Computed values

one Pb atom on free-standing monolayer h-BN with a six-atom hole (one ring) whose 6 rim atoms each carry one H, at the transition state for passing through by r2SCAN+rVV10 => distance of closest approach between Pb and B atoms 2.70 angstrom, energy cost of deforming the sheet 1.47 eV